Calculated properties

- bare θ-TaN(0001), ending in Ta, surface Ta atom (bonded to H and 3 N, and to O of the adsorbate; level with the adsorbate-free surface's top heavy atom; one of 2 alike) beside reacted MeOH (split into CH3O (on Ta) and H (on Ta)), at a coverage of 1.12/nm²: PBEsol ΔSCF on r2SCAN+rVV10 geometries (remark: its lab check passed, but had no case like this; the surface is metastable, as it has a lower form; other products may be lower) Ta 4f7/2 binding energy shift relative to the substrate peak -0.31 eV